Q: What does HSE06 give for a Sc dopant on a Si site complexed with a Ge dopant on a Si site (Sc_Si–Ge_Si) in 4H-SiC?
A: The binding energy E_b (positive means attraction) for Fermi energy at the valence band edge is -0.05 eV, the binding energy E_b (positive means attraction) for Fermi energy at mid-gap is -0.07 eV, the binding energy E_b (positive means attraction) for Fermi energy at the conduction band edge is -0.07 eV and the binding energy E_b (positive means attraction) for neutral pair from neutral constituents is -0.05 eV.